Calculated properties

According to transition-state theory on optB88-vdW//r2SCAN+rVV10, the reaction Mo(PhEt)2 → C16H19Mo* + H* (by C-H scission; Mo(PhEt)2 = bis(ethylbenzene)molybdenum) at a full inhibitor layer of ethanol (bound by EtOH → C2H5O* + ½ H2; 6.7 per nm²), less one molecule per cell, on clean (110) facet of W (A = 1.48 nm², P = 10 Pa) (remark: not checked against measurements; an unconfirmed saddle; the inhibitors move aside, over an unknown barrier; the reference layer relaxed to a lower form; with estimated vibrations) has a k_B T² d ln k/dT for the reaction from the adsorbed state at 250 °C of 1.17 eV, a log10(k/s⁻¹) from the adsorbed state at 250 °C of 0.3, a decadic logarithm of the reverse reaction rate constant, k in s⁻¹, at 250 °C of 3.6 and a log10 of the reaction probability at 250 °C of -12.9.
According to transition-state theory on rev-vdW-DF2//r2SCAN+rVV10, the reaction C2H5O* + H2O → EtOH + OH* at a full inhibitor layer of ethanol (bound by EtOH → C2H5O* + ½ H2; 6.7 per nm²) on bare TiN(100) slab (A = 1.78 nm², P = 10 Pa) (remark: r2SCAN+rVV10 missed its lab check on layers' densities and losses; the reference surface relaxed to a lower form) has a k_B T² d ln k/dT for the reaction from the adsorbed state at 250 °C of 0.11 eV, a log10(k/s⁻¹) from the adsorbed state at 250 °C of 11.9, an Arrhenius activation energy for desorption of the gaseous product at 250 °C of 1.10 eV, a log10[k_des(product) (s⁻¹)] at 250 °C of 7.5 and a log10 of the reaction probability at 250 °C of -3.1.
According to transition-state theory on rev-vdW-DF2//r2SCAN+rVV10, the reaction HfCp(NMe2)3 → C11H22HfN3* + H* (by C-H scission; HfCp(NMe2)3 = (cyclopentadienyl)tris(dimethylamido)hafnium) at a full inhibitor layer of hexafluoroacetylacetone (enol) (bound by Hhfac → C5HO2F6* + ½ H2; 2.5 per nm²) on bare Ru(0001) (1.57 nm² cell, gas at 10 Pa) (remark: not checked against measurements; an unconfirmed saddle; the inhibitors move aside, over an unknown barrier; with estimated vibrations) has a k_B T² d ln k/dT for the reaction from the adsorbed state at 250 °C of 0.57 eV, a log10(k/s⁻¹) from the adsorbed state at 250 °C of 2.9 and a log10 of the reaction probability at 250 °C of -10.6.
At the transition-state theory on r2SCAN+rVV10 level, the reaction Mo(cht)(CO)3 → Mo(cht)(CO)2* + CO* (Mo(cht)(CO)3 = tricarbonyl(cycloheptatriene)molybdenum) at a full inhibitor layer of (dimethylamino)trimethylsilane (bound by SiMe3(NMe2) → SiC5H14N* + ½ H2; 2.0 per nm²), less one molecule per cell, on clean (110) facet of Mo (A = 1.54 nm², P = 10 Pa) (remark: not checked against measurements; from a constrained structure, not a true saddle; with estimated vibrations) shows a k_B T² d ln k/dT for the reaction from the adsorbed state at 250 °C of 0.05 eV, a log10(ν / s⁻¹) of the reaction out of the adsorbed state at 250 °C of 13.1, a log10(k/s⁻¹) from the adsorbed state at 250 °C of 12.6, a decadic logarithm of the reverse reaction rate constant, k in s⁻¹, at 250 °C of 11.7 and a log10 of the forward rate per site in s⁻¹ at 250 °C, ignoring the reverse reaction of 4.1.
At the transition-state theory on r2SCAN+rVV10 level, the reaction N-H* + Ru(tmm)(CO)3 → N-Ru(CO)3(tmm·H)* (Ru(tmm)(CO)3 = tricarbonyl(trimethylenemethane)ruthenium) at a full inhibitor layer of CF3COOH (bound by CF3COOH + NH2* → C2O2F3* + NH3; 3.4 per nm²), less one molecule per cell, on amorphous Si₃N₄, surface groups: 4.3 NH₂/nm² + 4.3 NH/nm² (A = 1.16 nm², P = 10 Pa) (remark: not checked against measurements; from a constrained structure, not a true saddle; its edge-sharing tetrahedra may be unusually reactive; one patch of a glass that a learned potential made; the slab has a lower form; the true top may be higher; with estimated vibrations) shows a k_B T² d ln k/dT for the reaction from the adsorbed state at 250 °C of 1.15 eV, a log10(ν / s⁻¹) of the reaction out of the adsorbed state at 250 °C of 13.2, a log10(k/s⁻¹) from the adsorbed state at 250 °C of 2.1, a decadic logarithm of the reverse reaction rate constant, k in s⁻¹, at 250 °C of 8.5 and a log10 of the forward rate per site in s⁻¹ at 250 °C, ignoring the reverse reaction of -4.9.
At the transition-state theory on ωB97M-V//r2SCAN+rVV10 level, the reaction OH* + BuSH → SBu* + H2O (BuSH = butanethiol) on OH-terminated a-WO₃ (4.1 OH/nm²) as a model for tungsten native oxide (A = 1.46 nm², P = 10 Pa) (remark: r2SCAN+rVV10 missed its lab check on sticking probabilities; an upper limit; from a constrained structure, not a true saddle; one patch of a glass that a learned potential made; with estimated vibrations) shows a k_B T² d ln k/dT for the reaction from the adsorbed state at 250 °C of 1.71 eV, a log10(k/s⁻¹) from the adsorbed state at 250 °C of -3.5 and a log10 of the reaction probability at 250 °C of -13.7.
According to transition-state theory on r2SCAN+rVV10, the reaction O-H* + SiMe3(OMe) → O-SiMe3* + MeOH (SiMe3(OMe) = methoxytrimethylsilane) on amorphous HfO2 with 6.7 OH per nm² (1.19 nm² cell, gas at 10 Pa) (remark: this method missed its lab check on sticking probabilities; one patch of a glass that a learned potential made) has a k_B T² d ln k/dT for the reaction from the adsorbed state at 250 °C of 1.03 eV, a log10(ν / s⁻¹) of the reaction out of the adsorbed state at 250 °C of 11.8, a log10(k/s⁻¹) from the adsorbed state at 250 °C of 1.9, a decadic logarithm of the reverse reaction rate constant, k in s⁻¹, at 250 °C of 3.6 and a log10 of the reaction probability at 250 °C of -5.7.
At the transition-state theory on rev-vdW-DF2//r2SCAN+rVV10 level, the reaction O-H* + HfCp2Cl2 → O-Hf(C5H5)2Cl* + HCl (HfCp2Cl2 = dichlorobis(cyclopentadienyl)hafnium) at a full inhibitor layer of bis(dimethylamino)dimethylsilane (bound by SiMe2(NMe2)2 + H* → SiC4H12N* + C2H7N; 2.1 per nm²) on amorphous SiO2 with 4.1 OH per nm² (1.45 nm² cell, gas at 10 Pa) (remark: not checked against measurements; an unconfirmed saddle; one patch of a glass that a learned potential made; the slab has a lower form; with estimated vibrations) shows a k_B T² d ln k/dT for the reaction from the adsorbed state at 250 °C of 1.79 eV, a log10(k/s⁻¹) from the adsorbed state at 250 °C of -6.7, a decadic logarithm of the reverse reaction rate constant, k in s⁻¹, at 250 °C of 11.3 and a log10 of the reaction probability at 250 °C of -17.6.
According to transition-state theory on optB88-vdW//r2SCAN+rVV10, the reaction O-H* + MoO2Br2 → O-MoO2Br* + HBr on amorphous Ta₂O₅ with 4.7 OH per 100 Å² of surface (A = 1.27 nm², P = 10 Pa) (remark: r2SCAN+rVV10 missed its lab check on sticking probabilities; a lower path may exist; includes a surface proton's move; one patch of a glass that a learned potential made; the slab has a lower form; with estimated vibrations) has a k_B T² d ln k/dT for the reaction from the adsorbed state at 250 °C of 0.53 eV and a log10(k/s⁻¹) from the adsorbed state at 250 °C of 8.4.
At the transition-state theory on HSE06-D3(BJ)//r2SCAN+rVV10 level, the reaction O-H* + Hf(NMe2)4 → O-Hf(NMe2)3* + HNMe2 (Hf(NMe2)4 = tetrakis(dimethylamido)hafnium) at a full inhibitor layer of bis(dimethylamino)dimethylsilane (bound by SiMe2(NMe2)2 + H* → SiC4H12N* + C2H7N; 2.0 per nm²), less one molecule per cell, on amorphous TiO₂ with 4.1 OH per 100 Å² of surface (A = 1.46 nm², P = 10 Pa) (remark: not checked against measurements; an unconfirmed saddle; one patch of a glass that a learned potential made; with estimated vibrations) shows a k_B T² d ln k/dT for the reaction from the adsorbed state at 250 °C of 0.80 eV, a log10(k/s⁻¹) from the adsorbed state at 250 °C of 5.4, a decadic logarithm of the reverse reaction rate constant, k in s⁻¹, at 250 °C of 6.3 and a log10 of the reaction probability at 250 °C of -0.1.
At the transition-state theory on r2SCAN+rVV10 level, the reaction PH2(tBu) → C4H10P* + H* (by P-H scission, with the H going to the surface's N or O, opening one of the surface's Si-N bonds; PH2(tBu) = (tert-butyl)phosphine) on a-Si₂N₂O (NH₂: 1.7 nm⁻², OH: 3.4 nm⁻², NH: 3.4 nm⁻²) (A = 1.18 nm², P = 10 Pa) (remark: this method missed its lab check on sticking probabilities; its edge-sharing tetrahedra may be unusually reactive; one patch of a glass that a learned potential made; the slab has a lower form) shows a k_B T² d ln k/dT for the reaction from the adsorbed state at 250 °C of 1.72 eV, a log10(ν / s⁻¹) of the reaction out of the adsorbed state at 250 °C of 11.5, a log10(k/s⁻¹) from the adsorbed state at 250 °C of -5.2, a decadic logarithm of the reverse reaction rate constant, k in s⁻¹, at 250 °C of -2.7 and a log10 of the forward rate per site in s⁻¹ at 250 °C, ignoring the reverse reaction of -12.8.
At the transition-state theory on optB88-vdW//r2SCAN+rVV10 level, the reaction HfCl4 → HfCl3* + Cl* at a full inhibitor layer of bis(dimethylamino)dimethylsilane (bound by SiMe2(NMe2)2 → SiC6H17N2* + ½ H2; 0.7 per nm²) on clean (0001) facet of Co (A = 1.47 nm², P = 10 Pa) (remark: not checked against measurements; with estimated vibrations) shows a k_B T² d ln k/dT for the reaction from the adsorbed state at 250 °C of 0.26 eV, a log10(k/s⁻¹) from the adsorbed state at 250 °C of 10.6, a decadic logarithm of the reverse reaction rate constant, k in s⁻¹, at 250 °C of 9.2 and a log10 of the forward rate per site in s⁻¹ at 250 °C, ignoring the reverse reaction of 4.1.
At the transition-state theory on rev-vdW-DF2//r2SCAN+rVV10 level, the reaction H2 → H* + H* on bare CoSi2(111), ending in a Si-Co-Si trilayer (1.10 nm² cell, gas at 10 Pa) (remark: r2SCAN+rVV10 missed its lab check on barriers) shows a k_B T² d ln k/dT for the reaction from the adsorbed state at 250 °C of 0.46 eV, a log10(k/s⁻¹) from the adsorbed state at 250 °C of 6.6, a decadic logarithm of the reverse reaction rate constant, k in s⁻¹, at 250 °C of 6.5 and a log10 of the reaction probability at 250 °C of -4.6.
According to transition-state theory on rev-vdW-DF2//r2SCAN+rVV10, the reaction Si-H* + SiH3(NSi2H6) → Si-SiH3* + disilazane on Si(100)-(2×1):H with one H per dimer atom (A = 1.18 nm², P = 10 Pa) (remark: this method missed its lab check on sticking probabilities) has a k_B T² d ln k/dT for the reaction from the adsorbed state at 250 °C of 1.58 eV, a log10(k/s⁻¹) from the adsorbed state at 250 °C of -3.4, a decadic logarithm of the reverse reaction rate constant, k in s⁻¹, at 250 °C of -0.9 and a log10 of the reaction probability at 250 °C of -17.1.
At the transition-state theory on rev-vdW-DF2//r2SCAN+rVV10 level, the reaction CH3O3S* + H2O → MeSO3H + OH* at a full inhibitor layer of methanesulfonic acid (bound by MeSO3H → CH3SO3* + ½ H2; 5.4 per nm²) on clean (111) facet of Cu (A = 1.48 nm², P = 10 Pa) (remark: r2SCAN+rVV10 missed its lab check on layers' densities and losses; includes a rearrangement of the surface; other bonds change too) shows a k_B T² d ln k/dT for the reaction from the adsorbed state at 250 °C of 0.51 eV and a log10(k/s⁻¹) from the adsorbed state at 250 °C of 8.2.
According to transition-state theory on ωB97M-V//r2SCAN+rVV10, the reaction OH* + iPrOH → OiPr* + H2O (iPrOH = isopropanol) on amorphous Al₂O₃ with 7.2 OH per 100 Å² of surface (A = 1.11 nm², P = 10 Pa) (remark: r2SCAN+rVV10 missed its lab check on sticking probabilities; one patch of a glass that a learned potential made; the slab has a lower form) has a k_B T² d ln k/dT for the reaction from the adsorbed state at 250 °C of 0.99 eV, a log10(k/s⁻¹) from the adsorbed state at 250 °C of 2.7, a decadic logarithm of the reverse reaction rate constant, k in s⁻¹, at 250 °C of 7.9 and a log10 of the reaction probability at 250 °C of -3.6.